formula, system, theory, remark, thermochemical reaction threshold ΔE(0 K) [eV]
gas-phase dissociative electron attachment e⁻ + RhMe(CO)4 → RhMe(CO)3⁻ + CO, -, r2SCAN-D4//ωB97X-D3(BJ), not checked against measurements, -0.45
"e + SOF2 → F + SOF+ + 2e (dissociative ionization, gas phase)", -, CCSD(T)//ωB97X-D3(BJ), not checked against measurements, 13.70
Lu–F bond cleavage on electron attachment to gas-phase LuF giving F⁻ and neutral Lu, -, r2SCAN-D4//ωB97X-D3(BJ), "not checked against measurements; includes a large, rough spin-orbit shift; an atom's spin-orbit lowering may be too small", 3.93
the gas-phase dissociative ionization e⁻ + Co(MeCp) → Co + MeCp⁺ + 2 e⁻, -, r2SCAN-D4//ωB97X-D3(BJ), not checked against measurements; a ground state's spin is unsure, 10.56
gas-phase dissociative ionization e⁻ + HfCl2(OMe) → HfCl2⁺ + OCH3 + 2 e⁻, -, CCSD(T)//ωB97X-D3(BJ), not checked against measurements, 12.89
"gas-phase ion-pair formation e⁻ + Fe(C4H6) → Fe⁻ + 1,3-C4H6⁺ + e⁻", ligand: butadiene, CCSD(T)//ωB97X-D3(BJ), not checked against measurements, 10.03
gas-phase dissociative ionization e⁻ + TaF4(NHMe) → TaF3(NHMe)⁺ + F + 2 e⁻, -, ωB97M-V//ωB97X-D3(BJ), not checked against measurements, 12.77
the gas-phase dissociative electron attachment e⁻ + [CuF]2 → CuF⁻ + CuF, -, r2SCAN-D4//ωB97X-D3(BJ), not checked against measurements, 0.69
dissociative electron attachment to gas-phase Cu(OH) giving OH⁻ and Cu, -, ωB97M-V//ωB97X-D3(BJ), not checked against measurements, 1.44
gas-phase dissociative ionization e⁻ + Mo(O)Me → MoO⁺ + CH3 + 2 e⁻, -, B2GP-PLYP-D3(BJ)//ωB97X-D3(BJ), not checked against measurements; a ground state's spin is unsure, 10.27
WHCl3 + H⁺ + 2e⁻ channel in the electron ionization of gas-phase WH2Cl3, -, PBE0-D3(BJ)//ωB97X-D3(BJ), not checked against measurements; a structure keeps a stray imaginary mode, 15.77
AsFBr⁻ formation by electron attachment to gas-phase AsFBr2 with loss of a neutral bromine atom, -, ωB97M-V//ωB97X-D3(BJ), not checked against measurements; a ground state's spin is unsure, 1.03